When ScCuSi (Pnma) is calculated with r2SCAN, the bulk resistivity times mean free path along the axis where the product is largest is 56.6 ×10⁻¹⁶ Ω m².
We ran r2SCAN on GdCd2 (P6/mmm, hexagonal) and found that its ⟨q_Bader⟩(Gd) is 1.31 e and its ⟨q_Bader⟩(Cd) is -0.65 e.